{"compound": "C4H16Cl4CuN6", "space_group": "C2/c", "method": "r2SCAN+rVV10", "electron mass (along a) [m_e]": 38}
{"compound": "orthorhombic rubidium beryllium scandium selenide RbBeScSe₃", "space_group": "Cmcm, no. 63", "method": "r2SCAN+rVV10", "electron mass (along a) [m_e]": 0.36, "electron mass (along c) [m_e]": 1.4, "electron mass (along b) [m_e]": 3.5}
{"compound": "Mg3PN", "space_group": "P4/mbm", "method": "r²SCAN", "electron mass (in the ab plane) [m_e]": 0.57, "electron mass (along c) [m_e]": 0.18}
{"compound": "orthorhombic potassium palladium fluoride KPd₂F₅", "space_group": "Pnma, no. 62", "method": "r²SCAN", "electron mass (along c) [m_e]": 9.0, "electron mass (along a) [m_e]": 14, "electron mass (along b) [m_e]": 16}
{"compound": "triclinic Mn₃Sn(PO₄)₆", "space_group": "P1, no. 1", "method": "r2SCAN+U", "electron mass (at 14° from [1−10]) [m_e]": 14}
{"compound": "Pb2OF2", "space_group": "P42/nmc", "method": "r²SCAN", "electron mass (in the ab plane) [m_e]": 0.48, "electron mass (along c) [m_e]": 0.79}
{"compound": "orthorhombic PtBr₂Cl₂", "space_group": "Cmmm, no. 65", "method": "r2SCAN+rVV10", "electron mass (along c) [m_e]": 0.45, "electron mass (along b) [m_e]": 0.73, "electron mass (along a) [m_e]": 0.76}
{"compound": "monoclinic C₈H₁₇B₁₀NO", "space_group": "P2₁, no. 4", "method": "r2SCAN+rVV10", "electron mass (along b) [m_e]": 4.4, "electron mass (along a) [m_e]": 12}
{"compound": "trigonal Hg₃ZrS₂Cl₆", "space_group": "P3̄m1, no. 164", "method": "r2SCAN+rVV10", "electron mass (in the ab plane) [m_e]": 1.0, "electron mass (along c) [m_e]": 1.7}
{"compound": "monoclinic ZnNiTe₃O₈", "space_group": "C2, no. 5", "method": "r2SCAN+U", "electron mass (at 14° from a) [m_e]": 2.0, "electron mass (along b) [m_e]": 2.8, "electron mass (at 14° from the normal to the ab plane) [m_e]": 8.0}
{"compound": "monoclinic Pu(OH)₂Cl", "space_group": "P2₁/m, no. 11", "method": "r²SCAN", "electron mass (along b) [m_e]": 2.7, "electron mass (along c) [m_e]": 12}
{"compound": "Zn4V2O9", "space_group": "P-3c1", "method": "r²SCAN", "electron mass (in the ab plane) [m_e]": 1.4, "electron mass (along c) [m_e]": 3.2}